## ZnSe (R3m), +0.5% biaxial strain in the (0001) plane
DFT-PBEsol results
hole effective mass m_h* harmonically averaged over directions: 0.230 mₑ
strain energy: 0.364 meV atom⁻¹
avg. in-plane stress (+ = tension): 0.653 GPa
measured: unstrained ZnSe (F-43m): hole mass = 0.6 m_e (density-of-states)

## CoNiW2P4 (P-3m1), at 4.5 GPa
AM05 results
electronic DOS in a window of about ±0.2 eV centered on the Fermi energy: 0.318 states/eV per atom

## Zr4RuCo (I422)
DFT-r2SCAN results
optical reflectivity at a wavelength of 589 nm: 56.91 %
refractive index n (λ = 589 nm): 3.396
refractive index n (λ = 193 nm): 1.091
extinction coefficient at 193 nm: 2.334

## Ba4Zn2PNAs2 (Pm), -0.5% biaxial strain in the (001) plane
DFT-r2SCAN results
calculated lowest direct band-gap energy E_dir: 0.742 eV

## CaMgSi2P4 (I-4)
EV93 results
m_e*: 0.37 mₑ

## NbPt5Zn2 (I4/mmm)
DFT (LDA) results
electronic DOS in a window of about ±0.2 eV centered on the Fermi energy: 0.416 states/eV per atom

## CoCuO4 (I41md), at 8 GPa
DFT (LDA) results
magnetic moment: 0.28 μB/atom

## Pd2CuSn4 (R-3m), +3% biaxial strain in the (11-20) plane
DFT-PBEsol results
calculated energy band gap: 0.00 eV

## BaAg2SiO3Se (Cmm2), +2% biaxial strain in the (100) plane
DFT-HSE06 results
remark: doubtful
hole effective mass m_h* harmonically averaged over directions: 1.097 mₑ

## HgGe2O5 (P-1)
DFT-r2SCAN results
remark: doubtful
hole effective mass m_h* harmonically averaged over directions: 2.940 mₑ

## Sc5AsSe4 (Immm)
AM05 results
electronic DOS in a window of about ±0.2 eV centered on the Fermi energy: 0.551 states/eV per atom

## Zn2Hg3SeTe4 (Immm)
vdW-DF2 results
remark: doubtful: it includes the strain energy of another functional's geometry
enthalpy of formation: 0.11 eV per atom

## La2Sc2HfZrPt4 (C222), +2.25% shear strain between [100] and [001]
DFT-HSE06 results
electronic DOS in a window of about ±0.2 eV centered on the Fermi energy: 0.648 states/eV per atom
strain energy: 2.002 meV atom⁻¹
shear stress: 1.210 GPa

## AgCd5 (I4/mcm)
DFT-HSE06 results
calculated energy band gap: 0.00 eV

## Ti5Se4 (I4/m)
DFT-PBEsol results
electronic DOS in a window of about ±0.2 eV centered on the Fermi energy: 0.721 states/eV per atom
Hill-averaged shear modulus G_H: 52.25 GPa
E_VRH: 132.2 GPa
C11: 146.4 GPa
C12: 78.80 GPa
C13: 55.82 GPa

## W2Si3Ge (Amm2), +2.4% uniaxial strain along [100]
BLYP results
electronic DOS in a window of about ±0.2 eV centered on the Fermi energy: 0.106 states/eV per atom